Calculated properties

Task: estimate the optB88-vdW result for Nb substituting for Ta in Ta2Pt3S2Se8 in P-1 (1 in 4).
Answer: average DOS within approximately ±0.4 eV of the Fermi level 0.311 states/eV per atom

Q: What does OFR2 give for tetragonal Ti$_5$Al$_{11}$ in P4mm, #99?
A: The average DOS within approximately ±0.4 eV of the Fermi level is 0.453 states/eV per atom.